We ran rev-vdW-DF2 on ligand dissociation Rh(CH3C(O)CHC(CH2)O)(C2H4)2* → Rh(C2H4)2* + CH3C(O)CHC(CH2)O* on the (111) facet of Rh and found that its Rh-O bond length in the transition state (breaking bond) is 2.47 Å, its transition-state imaginary-mode wavenumber with immobile slab atoms, sign dropped is 25 1/cm, its net Bader charge of the adsorbate at the transition state is -0.50 e and its zero-point energy contribution to the forward activation barrier is -0.03 eV.

When the reaction Rh(acac)3* → Rh(acac)2* + acac* on Al/Rh-terminated RhAl(110) (acac: acetylacetonate) is calculated with rev-vdW-DF2 (remark: DFT didn't follow the whole path), the Rh-O bond length in the transition state (breaking bond) is 2.09 Å, the transition-state imaginary-mode wavenumber with immobile slab atoms, sign dropped is 88 1/cm, the net Bader charge of the adsorbate at the transition state is -1.06 e and the zero-point energy contribution to the forward activation barrier is -0.07 eV.